Relaxed structures from a DFT study of the aqueous cleavage of the Si-N bond of Si(SiH3)2(NH2)-NHSiH3 (a cluster model of silicon-rich nitride) by acid hydrolysis with H3O⁺; 3 further explicit waters

They can include metastable forms and fragments. Learned potentials proposed many of the starting structures.

An intermediate (21 H, 2 N, 4 O and 4 Si atoms, charge +1, singlet), relaxed in B3LYP-D4 in a continuum of water:
31
pbc="F F F"
N 0.28 -2.593 -1.072
Si 0.068 -0.849 -0.041
Si 1.005 -1.825 1.895
Si -2.278 -0.882 -0.276
N 1.126 -0.032 -1.176
Si 2.363 1.126 -0.734
O -0.651 1.652 -2.808
O -1.21 2.856 -0.422
O -0.085 0.897 0.891
O -1.173 0.806 3.291
H -0.243 -3.37 -0.652
H 1.257 -2.903 -1.137
H 1.565 -0.818 2.83
H 2.092 -2.761 1.497
H -0.03 -2.613 2.618
H -2.889 -0.784 1.077
H -2.77 -2.129 -0.921
H -2.747 0.278 -1.077
H 1.427 -0.61 -1.963
H 2.997 0.79 0.565
H 3.388 1.068 -1.804
H 1.835 2.507 -0.656
H -0.029 1.043 -2.348
H -0.06 -2.518 -2.039
H -0.102 2.138 -3.442
H -0.708 3.679 -0.32
H -1.047 2.562 -1.354
H -0.476 0.879 1.816
H -0.512 1.679 0.403
H -0.556 0.623 4.018
H -1.838 0.101 3.344
